Computed values

According to ωB97M-V//r2SCAN+rVV10, Cl2 adsorption on GaN(0001) covered by NH2 on 0.75 and NH3 on 0.25 of the top Ga atoms (adsorbed without dissociation, 0.95/nm²) (remark: not checked against measurements; the slab has an unscreened polarization field) has a ΔE_ads (negative means binding) of -0.10 eV.

At the r2SCAN+rVV10//rev-vdW-DF2 level, H2 on H-precovered (14.4 H/nm²) Ru/Si-terminated CsCl-type RuSi(110) (supercell area of 0.97 nm²) (remark: the same calculation in rev-vdW-DF2 missed its lab check on clean surfaces) shows a binding energy to the surface (negative if bound) of -0.05 eV.

According to RPBE//rev-vdW-DF2, Ni(dmap)2 adsorbed on Ni/Si-terminated NiSi(111) precovered with 2.6 H per nm² (1.54 nm² cell, dmap: 1-dimethylamino-2-propoxide) (remark: the same calculation in rev-vdW-DF2 missed its lab check on clean surfaces) has a binding energy to the surface (negative if bound) of -1.88 eV.

According to rev-vdW-DF2, MoO2Cl2 on the Si-terminated (110) surface of Mo3Si precovered with 14.8 H/nm² (supercell area of 1.35 nm²) (remark: this method missed its lab check on clean surfaces; the layer rearranges into a higher form than its reference, and a lower one may exist; an adsorbed state may be short-lived) has a binding energy to the surface (negative if bound) of -2.37 eV.

At the ωB97M-V//r2SCAN+rVV10 level, GaMe3 adsorbed on β-Si3N4(0001) with 6.0 Si-H and 6.0 NH per nm² (adsorbed without dissociation, 0.67/nm²) (remark: not checked against measurements) shows a ΔE_ads (negative means binding) of -0.81 eV.

At the RPBE//rev-vdW-DF2 level, MoI4 on I/Mo(110) at an I precoverage of 5.3 atoms/nm² (supercell area of 1.12 nm²) (remark: the same calculation in rev-vdW-DF2 missed its lab check on clean surfaces; an adsorbed state may be short-lived) shows a binding energy to the surface (negative if bound) of 0.26 eV.

According to optB88-vdW//rev-vdW-DF2, IrF6 adsorbed on Si-terminated IrSi(011) (axes b < a < c) precovered with 19.1 Ir per nm² (1.57 nm² cell) (remark: the same calculation in rev-vdW-DF2 missed its lab check on clean surfaces) has a binding energy to the surface (negative if bound) of -2.57 eV.

According to r2SCAN+rVV10//rev-vdW-DF2, Al(CH3)2F adsorbed on Pt(111) (remark: the same calculation in rev-vdW-DF2 missed its lab check; a bond is so stretched that an adsorbate may be little more than its pieces) has a binding energy to the surface (negative if bound) of -2.92 eV and a formation energy relative to Al(s), CH4(g), HF(g) and H2(g) of -2.91 eV.

According to r2SCAN+rVV10, hexafluoroacetylacetone (enol) adsorbed on bare monoclinic HfO2(001) (adsorbed without dissociation, 0.95/nm²) (remark: not checked against measurements; the surface is metastable, as it has a lower form; at best metastable, as a reacted form is lower in r2SCAN+rVV10; a bond of the surface opens) has a ΔE_ads (negative means binding) of -3.51 eV.

At the rev-vdW-DF2 level, Al(CH3)3(ads) on (Al,Co)-terminated CoAl(110) with CH2CHCH2(ads) already present at 3.3 nm⁻² (supercell area of 0.91 nm²) (remark: this method missed its lab check on clean surfaces) shows a binding energy to the surface (negative if bound) of -0.94 eV.

At the RPBE//rev-vdW-DF2 level, CH3NCH2 adsorbed on Al-terminated Al3Ta(110) precovered with 8.6 O per nm² (1.4 nm² cell) (remark: the same calculation in rev-vdW-DF2 missed its lab check on clean surfaces; the surface itself rearranges; the layer has a lower arrangement that the search missed; the search may have missed a lower arrangement of the layer) shows a binding energy to the surface (negative if bound) of -1.09 eV.

According to r2SCAN+rVV10//rev-vdW-DF2, (CH3)3CNH2/Ru(0001) precovered with dmbd at a density of 1.3 nm⁻² (1.59 nm² cell, dmbd: 2,3-dimethylbutadiene) (remark: the same calculation in rev-vdW-DF2 missed its lab check on clean surfaces) has a binding energy to the surface (negative if bound) of -1.39 eV.

At the rev-vdW-DF2//r2SCAN+rVV10 level, SiH(NMe2)3 adsorbed on bare bixbyite In2O3(111) (adsorbed without dissociation, 0.56/nm²) (remark: not checked against measurements; at best metastable, as a reacted form is lower in r2SCAN+rVV10) shows a ΔE_ads (negative means binding) of -1.33 eV.

According to r2SCAN+rVV10, SiH(NMe2)3 adsorbed on fluorinated β-Ga2O3(010), with 2.9 terminal F and 8.7 bridging F per nm² (adsorbed without dissociation, 0.73/nm²) (remark: not checked against measurements; the surface is metastable, as it has a lower form) has a ΔE_ads (negative means binding) of -2.97 eV.

At the RPBE//rev-vdW-DF2 level, SiH4 adsorbed on Ir(211) precovered with 14.6 F per nm² (1.09 nm² cell) (remark: the same calculation in rev-vdW-DF2 missed its lab check on clean surfaces; the layer rearranges into a lower form than its reference; it may split as it lands) shows a binding energy to the surface (negative if bound) of 0.22 eV.

At the optB88-vdW//rev-vdW-DF2 level, Al(CH3)2Cl on the (101) face of Al/Cu-terminated θ-CuAl2 (remark: the same calculation in rev-vdW-DF2 missed its lab check) shows a binding energy to the surface (negative if bound) of -1.30 eV and a formation energy relative to Al(s), CH4(g), HCl(g) and H2(g) of -1.37 eV.

At the rev-vdW-DF2 level, Ru(Me-amd)2(CO)2 adsorbed on Al-terminated RuAl(100) precovered with 22.3 Ru per nm² (1.61 nm² cell, Me-amd: N,N'-dimethylacetamidinate) (remark: this method missed its lab check on clean surfaces; an adsorbed state may be short-lived; the search may have missed a lower arrangement of the layer) shows a binding energy to the surface (negative if bound) of -6.71 eV.

According to HSE06-D3//r2SCAN+rVV10, CF4 on a Ge(100)-(2×1) slab whose dimer atoms each carry one H (adsorbed without dissociation, 0.78/nm²) (remark: not checked against measurements) has a ΔE_ads (negative means binding) of -0.15 eV.

According to RPBE-D3//r2SCAN+rVV10, MoO2Cl2 adsorbed on fluorinated anatase TiO2(001) with 4.7 terminal F per nm² (adsorbed without dissociation, 0.78/nm²) (remark: not checked against measurements; the real surface's reconstruction is left out) has a ΔE_ads (negative means binding) of -0.86 eV.

According to RPBE//rev-vdW-DF2, CH3 adsorbed on Al/Ir-terminated IrAl(110) precovered with 7.8 CH3 per nm² (1.02 nm² cell) (remark: the same calculation in rev-vdW-DF2 missed its lab check on clean surfaces) has a binding energy to the surface (negative if bound) of -0.03 eV and a shift in adsorption energy vs. the clean surface (positive if weaker) of 1.54 eV.

According to RPBE//rev-vdW-DF2, SiHCl3 adsorbed on (112)-oriented, Si-terminated tetragonal WSi2 after prior adsorption of 14.5 F atoms/nm² (supercell area of 1.24 nm²) (remark: the same calculation in rev-vdW-DF2 missed its lab check on clean surfaces; the surface itself rearranges; the layer rearranges into a lower form than its reference; the layer has a lower arrangement that the search missed; may include a further rebuilding of the surface) has a binding energy to the surface (negative if bound) of 0.26 eV and a shift in adsorption energy vs. the clean surface (positive if weaker) of 0.04 eV.

At the optB88-vdW//rev-vdW-DF2 level, Rh(CH2CHCH2)3 on O/Rh(211) at an O precoverage of 7.9 atoms/nm² (supercell area of 1.78 nm²) (remark: the same calculation in rev-vdW-DF2 missed its lab check on clean surfaces) shows a binding energy to the surface (negative if bound) of -1.98 eV.

According to RPBE//rev-vdW-DF2, Al(CH3)3 adsorbed on Al/Rh-terminated RhAl(110) precovered with 7.9 CH3 per nm² (1.01 nm² cell) (remark: the same calculation in rev-vdW-DF2 missed its lab check on clean surfaces; an adsorbed state may be short-lived) has a binding energy to the surface (negative if bound) of 0.17 eV.

According to rev-vdW-DF2, N2H4 adsorbed on bare TiN(111), ending in Ti (coverage 1.08 per nm², intact) (remark: the same calculation in r2SCAN+rVV10 missed its lab check; at best metastable, as a reacted form is lower in r2SCAN+rVV10) has a ΔE_ads (negative means binding) of -1.78 eV.

According to r2SCAN+rVV10//rev-vdW-DF2, Cu(acac)2 adsorbed on Al/Cu-terminated η2-CuAl(001) (axes b < c < a) (acac: acetylacetonate) (remark: the same calculation in rev-vdW-DF2 missed its lab check) has a binding energy to the surface (negative if bound) of -4.57 eV and a formation energy relative to Cu(s), CH4(g), H2O(g) and H2(g) of 8.51 eV.

At the r2SCAN+rVV10 level, GaCl3 adsorbed on the clean m-ZrO2(-111) surface (adsorbed without dissociation, 0.75/nm²) (remark: not checked against measurements; counts from the monomer, though the vapour can be largely dimers) shows a ΔE_ads (negative means binding) of -2.96 eV.

At the r2SCAN+rVV10 level, CO on bare Si(111)-(2×2) featuring adatoms and rest atoms (adsorbed without dissociation, 0.65/nm²) (remark: this method missed its lab check; at best metastable, as a reacted form is lower in r2SCAN+rVV10) shows a ΔE_ads (negative means binding) of -0.24 eV.

At the r2SCAN+rVV10 level, N2 on hydroxyl-covered wurtzite ZnO(0001), bridging OH density 5.6 nm⁻² (adsorbed without dissociation, 0.92/nm²) (remark: not checked against measurements; the slab has an unscreened polarization field) shows a ΔE_ads (negative means binding) of -0.18 eV.

According to RPBE-D3//r2SCAN+rVV10, NF3(ads) on freestanding ML-WS2 (adsorbed without dissociation, 0.72/nm²) (remark: not checked against measurements) has a ΔE_ads (negative means binding) of -0.12 eV.

At the rev-vdW-DF2 level, Cl(ads) on Al3Ti(110) (Al termination, C precoverage 8.6 nm⁻²) (supercell area of 1.4 nm²) (remark: this method missed its lab check on clean surfaces; the surface itself rearranges; the layer rearranges into a lower form than its reference; may include a further rebuilding of the surface) shows a binding energy to the surface (negative if bound) of -4.54 eV and a shift in adsorption energy vs. the clean surface (positive if weaker) of -0.84 eV.

At the rev-vdW-DF2 level, SiCl4 adsorbed on the Si-terminated NiSi2(111) surface precovered with 13.0 Si atoms/nm² (supercell area of 1.15 nm²) (remark: this method missed its lab check on clean surfaces) shows a binding energy to the surface (negative if bound) of -0.47 eV and a shift in adsorption energy vs. the clean surface (positive if weaker) of -0.06 eV.

According to RPBE-D3//r2SCAN+rVV10, CoCp2 adsorbed on amorphous Al2O3 with 7.2 F per nm² (adsorbed without dissociation, 0.90/nm²) (remark: not checked against measurements; one small patch, and a learned potential made the glass; the surface is metastable, as it has a lower form) has a ΔE_ads (negative means binding) of -1.26 eV.